| Crystal | Symmetry | Case | Theory | Remark | Substitution energy [eV] |
|---|---|---|---|---|---|
| P | - | point defect Si_{P} in a sheet, substituted fraction x = 1/32 | LDA | doubtful: it includes the strain energy of another functional's geometry | 1.2 |
| AlScAs2 | R-3m, No. 166 | point defect Zn_{Al}, substituted fraction x = 1/7 | vdW-DF | doubtful: it includes the strain energy of another functional's geometry | 0.6 |
| Ba2ZrRuO6 | P4/mmm | Cs substituting for Ba, 1 in 8 | PET-OMat-S (machine-learned potential) | - | 3.5 |
| MoWS2Se2 | P-6m2, No. 187 | point defect Sc_{W}, substituted fraction x = 1/4 | LDA | doubtful: it includes the strain energy of another functional's geometry | -0.1 |
| ZnSnS2 | R-3m, No. 166 | point defect N_{S} (next to 3 Zn), substituted fraction x = 1/16 | rev-vdW-DF2 | - | 1.5 |
| Sn2GeSi | P3m1, No. 156 | point defect Bi_{Sn} (next to 4 Ge), substituted fraction x = 1/16 | PBE | doubtful: it includes the strain energy of another functional's geometry | 0.7 |
| MgRuSn4 | I4/mcm | Zn substituting for Mg, 1 in 4 | r2SCAN | doubtful: it includes the strain energy of another functional's geometry | 0.6 |
| AuAgF4 | I4/mcm, No. 140 | point defect Zn_{Ag}, substituted fraction x = 1/4 | PET-MAD-S 1.6 (machine-learned potential) | - | -2.2 |
| SnPd2Li | Fm-3m, No. 225 | point defect Cu_{Pd}, substituted fraction x = 1/16 | PBEsol | - | 1.0 |
| SnNbTe4 | P2/m, No. 10 | point defect Bi_{Sn}, substituted fraction x = 1/4 | PBE+D3(BJ) | - | 0.3 |
| zinc-blende AlP | F-43m | Cd substituting for Al, 1 in 16 | PET-OMAD-S+D3(BJ) (machine-learned potential) | - | 1.8 |
| MoWTe4 | P-6m2, No. 187 | point defect Cl_{Te} (next to 3 Mo), substituted fraction x = 1/16 | MACE-MPA-0 (machine-learned potential) | doubtful: it includes the strain energy of another functional's geometry | 0.0 |
| Nb2SSe3 | P3m1, No. 156 | point defect P_{S}, substituted fraction x = 1/4 | PBE+D2 | doubtful: it includes the strain energy of another functional's geometry | 1.7 |
| Ga2InPAs2 | P3m1, No. 156 | point defect Cd_{In}, substituted fraction x = 1/4 | r2SCAN | - | 0.7 |
| PtMoSe3Te | P3m1 | Bi substituting for Te, 1 in 4 | rev-vdW-DF2 | - | 1.0 |
| TaMoS2Se2 | P3m1, No. 156 | point defect Sb_{S} (next to 3 Ta), substituted fraction x = 1/8 | MACE-MPA-0 (machine-learned potential) | doubtful: it includes the strain energy of another functional's geometry | 1.9 |
| NaH | Fm-3m | Mg substituting for Na, 1 in 16 | PET-OMat-S (machine-learned potential) | - | 1.0 |
| GeSi5 | C2/m, No. 12 | point defect As_{Si} (site 2 of 5), substituted fraction x = 1/30 | LDA | doubtful: it includes the strain energy of another functional's geometry | 0.3 |
| Mg3ZnS4 | P-6m2 | In substituting for Zn, 1 in 4 | PBE | doubtful: it includes the strain energy of another functional's geometry | 0.9 |
| Ni2PtCoFe4 | P4/mmm, No. 123 | point defect Zn_{Ni} (next to 8 Fe and 4 Pt), substituted fraction x = 1/8 | r2SCAN | doubtful: it includes the strain energy of another functional's geometry | 0.0 |
| Ga2AlN3 | I-4m2 | Si substituting for Al, 1 in 5 | LDA | doubtful: it includes the strain energy of another functional's geometry | 2.0 |
| SnBiSbTe4 | R3m | Ge substituting for Bi, 1 in 4 | LDA | doubtful: it includes the strain energy of another functional's geometry | 0.3 |
| TaWTiC3 | I4mm, No. 107 | vanadium-for-Ta substitution, substituted fraction x = 1/5 | PBE | - | 0.5 |
| Si2CGe | P-4m2, No. 115 | point defect Bi_{Ge}, substituted fraction x = 1/8 | r2SCAN | doubtful: it includes the strain energy of another functional's geometry | 2.7 |
| Al2GaN3 | P3m1, No. 156 | point defect O_{N} (site 5 of 6), substituted fraction x = 1/24 | WC | doubtful: it includes the strain energy of another functional's geometry | -0.4 |
| AlNbTi2C2 | P3m1, No. 156 | point defect W_{Nb} (6-fold site), substituted fraction x = 1/8 | r2SCAN | doubtful: it includes the strain energy of another functional's geometry | 1.1 |
| Ge2Si3 | C2/m | P substituting for Ge (next to 4 Ge), 1 in 12 | PBE | - | 0.4 |
| beta-GaN | - | point defect S_{N}, substituted fraction x = 1/16 | PBEsol | doubtful | 2.0 |
| Li2CdZnF6 | R3 | Pb substituting for Li (3-fold site), 1 in 8 | PBE | doubtful: it includes the strain energy of another functional's geometry | 4.4 |
| Al2CS | R3m | P substituting for C, under -3.6% of biaxial strain in the (0001) plane (on the ordered crystal's own axes), 1 in 7 | r2SCAN | - | 0.3 |
| SiGe | P1, No. 1 | point defect Al_{Si} (site 3 of 4), substituted fraction x = 1/16 | PET-OMat-S (machine-learned potential) | - | 0.5 |
| HfZrN2 | P4/mmm | B substituting for N (next to 2 Hf and 4 Zr), 1 in 16 | PET-OMat-S (machine-learned potential) | - | 2.2 |